First-principles data

1. low-density a-InGaZnO4 model with ρ = 5.53 g·cm⁻³, O atom (neighbours Ga at 1.90 Å (which has 3 O), Ga at 1.91 Å (4 O), Ga at 1.93 Å (4 O); 2.35 Å from the defect) at an O vacancy (charge +1; the missing O was bonded to 1 In, 1 Ga and 1 Zn; nearest metals Ga at 1.7 Å, Zn at 1.9 Å, In at 2.3 Å, Ga at 2.8 Å and Ga at 3.3 Å): LAK on r²SCAN geometries (remark: not checked against measurements; a learned potential made the glass; this form is never the stable one in HSE06) isotropic ¹⁷O hyperfine coupling -57.8 MHz, principal ¹⁷O hyperfine value (smallest in size) -45.6 MHz, principal ¹⁷O hyperfine value (middle in size) -46.1 MHz, principal ¹⁷O hyperfine value (largest in size) -81.8 MHz